At the HSE06 on r2SCAN geometries level, a Ga atom (bonded to 4 O; 3.44 Å from the defect) at interstitial H (charge -1; as H on metal; nearest metals Ga at 1.6 Å, Zn at 3.0 Å, In at 3.0 Å, Zn at 3.1 Å and Ga at 3.2 Å) in a-InGaZnO₄ cooled at a rate of 270 × 10¹² K/s (remark: such values missed their lab check; a learned potential made the glass; usually not the lowest form at this charge; includes a lasting rearrangement of the glass) shows a quadrupole coupling C_Q of ⁷¹Ga of 18.4 MHz.